We ran RPBE//rev-vdW-DF2 on the reaction HI* → H* + I* on Rh(111) precovered with 2.5 Me-amd per nm² (1.57 nm² cell, Me-amd: N,N'-dimethylacetamidinate) (remark: the saddle is mainly another motion than the bond's breaking; the reactant is unbound in this method, so this means little) and found that its barrier height from the adsorbed reactant to the transition state is 0.09 eV.

When the reaction Ru(Me-amd)2(CO)2* → Ru(Me-amd)2(CO)* + CO* on Ru(0001) precovered with 4.4 C2H5 per nm² (1.59 nm² cell, Me-amd: N,N'-dimethylacetamidinate) is calculated with optB88-vdW//rev-vdW-DF2 (remark: the same calculation in rev-vdW-DF2 missed its lab check on clean surfaces' barriers; the layer rearranges into a higher form than its reference, and a lower one may exist; the barrier may be too high, as the path starts above the reactants' lowest state; the search may have missed a lower arrangement of the layer), the barrier height from the adsorbed reactant to the transition state is 0.52 eV.

We ran rev-vdW-DF2 on the reaction MoH2Cp2* → MoH2(Cp)* + (Cp)* on Mo(321) precovered with 6.6 CO per nm² (cell cross-section 1.67 nm^2) (remark: this method missed its lab check on clean surfaces' barriers; an adsorbate's ring lies on the surface, and has nearly left its metal; the barrier may be too high, as the path starts above the reactants' lowest state) and found that its barrier height from the adsorbed reactant to the transition state is 0.48 eV.

When the loss of adsorbed cyclo[CH2CHCHCHCHCH] from adsorbed Ir(cyclo[CH2CHCHCHCHCH])(EtCp), leaving adsorbed Ir(EtCp), on Ir(100) is calculated with rev-vdW-DF2 (remark: this method missed its lab check; an adsorbate's ring lies on the surface, and has nearly left its metal), the barrier height from the adsorbed reactant to the transition state is 0.81 eV.